Calculated properties

- barium zinc silicide Ba<sub>2</sub>ZnSi<sub>3</sub> in P6/mmm: r²SCAN+rVV10 net magnetic moment 0.00 μB/atom
- palladium phosphide sulfide in Pbcn: r2SCAN meta-GGA electronic permittivity by r2SCAN 12.12
- potassium copper molybdenum sulfide K<sub>3</sub>Cu<sub>3</sub>Mo<sub>2</sub>S<sub>7</sub> in P2<sub>1</sub>: r2SCAN meta-GGA formation energy -0.89 eV/atom
- Zn<sub>3</sub>In<sub>3</sub>GaAl<sub>3</sub>SnSbN<sub>12</sub> in P1: r²SCAN+rVV10 formation energy -0.53 eV/atom